DFT results

aqueous [Mg(C4H3O6)(H2O)4]⁻ (octahedral, singlet, ligand bound by 1 alcohol O and 1 alcohol OH, protonated at coordinated alcohol O; ligand, in any protonation state: L-tartrate) was studied in B3LYP-D4/C-PCM with 12 explicit outer waters, where its mean bond length from Mg to the ligand's alcohol O equals 2.034 Å, its mean bond length from Mg to the ligand's alcohol OH equals 2.135 Å, its mean bond length from Mg to water equals 2.102 Å, its number of hydrogen bonds donated to the outer waters equals 6 and its number of hydrogen bonds accepted from the outer waters equals 8.